Calculations on Mg2HfZrRh2Ga2 (Fmm2, orthorhombic) with WC (remark: doubtful: it includes the strain energy of another functional's geometry) yield an E_form of -0.5 eV per atom. With GGA-PBEsol, we obtain for MgGa2SiAs4 (Aem2, orthorhombic) an E_form of -0.3 eV per atom.